| formula | symmetry | system | theory | remark | E_f [eV] |
|---|---|---|---|---|---|
| InAlSe₂ | R3m, no. 160 | neutral Se vacancy (V_Se) (site 2 of 2), 28-atom simulation cell, with respect to the elemental phases | PBEsol | - | 2.22 |
| PtSeTe | P3m1, no. 156 | neutral Pt antisite on the Se site (Pt_Se), 27-atom simulation cell, with respect to the elemental phases | rev-vdW-DF2 | doubtful | 0.55 |
| Na3TeH | Pm-3m | neutral Te vacancy, 40-atom cell, from the pure elements | LDA | - | 3.99 |
| Si4C | Imm2 | neutral Si vacancy (site 3 of 5), 30-atom cell, C-rich | r²SCAN | - | 1.61 |
| Y₆Zn₅Al | Cmmm, no. 65 | neutral Al antisite on the Y site (Al_Y) (next to 1 Al and 7 Zn), 36-atom simulation cell, with respect to the elemental phases | PET-OMAD-S (machine-learned potential) | - | 0.58 |
| Zn2GeSiN4 | Pm | neutral Zn vacancy (3-fold site), 32-atom cell, from the pure elements | r²SCAN | - | 4.46 |
| Na₄NiTeO₆ | P1̄, no. 2 | neutral Na vacancy (V_Na) (site 5 of 5), 48-atom simulation cell, with respect to the elemental phases | HSE06 | - | 3.60 |
| Ta₇Mo | Pmmm, no. 47 | neutral Ta vacancy (V_Ta) (site 4 of 5), Mo-rich case, periodic cell with 32 atoms | HSE06 | doubtful: it includes the strain energy of another functional's geometry | 3.87 |